Computed values

amorphous Ga-Zn oxide (Ga:Zn = 1:1), O atom (neighbours Ga at 1.83 Å (which has 4 O), Zn at 1.89 Å (4 O), Ga at 1.90 Å (5 O)), defect-free, quenched sample 4, 1 eV broadening, energy scale calibrated to ZnO's measured peak
functional: r²SCAN with half a core hole
remark: such values missed their lab check; a learned potential made the glass
O K-edge onset energy (σ = 0.25 Mb): 532.48 eV
absorption-weighted mean photon energy ⟨E⟩ at the O K edge from 528 to 548 eV: 539.47 eV
oxygen K-edge absorption peak energy (1st of 5 peaks): 534.5 eV
absorption peak position E_peak at the O K edge (peak 2 of 5): 536.4 eV
photon energy at the 3rd of 5 O K-edge absorption maxima: 538.3 eV
location of the 4th of 5 maxima in the O K-edge absorption cross-section: 541.1 eV

amorphous In-Zn oxide (In:Zn = 1:5), O atom (neighbours Zn at 1.96 Å (which has 4 O), Zn at 2.08 Å (4 O), Zn at 2.08 Å (4 O), In at 2.09 Å (5 O)), defect-free, quenched sample 6, rearranged to a lower form, 1 eV broadening, energy scale calibrated to ZnO's measured peak
functional: LAK with a full core hole on r²SCAN geometries
remark: such values missed their lab check; a learned potential made the glass
O K-edge onset energy (σ = 0.25 Mb): 531.57 eV
absorption-weighted mean photon energy ⟨E⟩ at the O K edge from 528 to 548 eV: 538.54 eV
oxygen K-edge absorption peak energy (1st of 3 peaks): 533.0 eV
absorption peak position E_peak at the O K edge (peak 2 of 3): 535.4 eV
photon energy at the 3rd of 3 O K-edge absorption maxima: 538.6 eV

amorphous In-Ga oxide (In:Ga = 1:5), O atom (neighbours Ga at 1.87 Å (which has 4 O), Ga at 1.93 Å (4 O), Ga at 2.01 Å (4 O); 1.69 Å from the defect) at an O vacancy (charge +2; the missing O was bonded to 3 Ga; nearest metals Ga at 1.7 Å, Ga at 2.1 Å, Ga at 2.2 Å, Ga at 2.4 Å and Ga at 3.2 Å), 1 eV broadening, energy scale calibrated to ZnO's measured peak
functional: r²SCAN with a full core hole
remark: such values missed their lab check; a learned potential made the glass
O K-edge onset energy (σ = 0.25 Mb): 532.81 eV
absorption-weighted mean photon energy ⟨E⟩ at the O K edge from 528 to 548 eV: 538.39 eV
oxygen K-edge absorption peak energy (1st of 2 peaks): 534.5 eV
absorption peak position E_peak at the O K edge (peak 2 of 2): 537.6 eV

a-GaZnO (Ga:Zn = 5:1), O atom (neighbours Ga at 1.85 Å (which has 4 O), Ga at 1.88 Å (5 O), Zn at 2.02 Å (4 O)), no defects, quench #1, broadening = 1 eV, energy calibrated to expt. ZnO peak
functional: r²SCAN with half a core hole
remark: such values missed their lab check; a learned potential made the glass
O K-edge onset energy (σ = 0.25 Mb): 532.70 eV
absorption-weighted mean photon energy ⟨E⟩ at the O K edge from 528 to 548 eV: 539.09 eV
oxygen K-edge absorption peak energy (1st of 3 peaks): 534.7 eV
absorption peak position E_peak at the O K edge (peak 2 of 3): 537.3 eV
photon energy at the 3rd of 3 O K-edge absorption maxima: 541.6 eV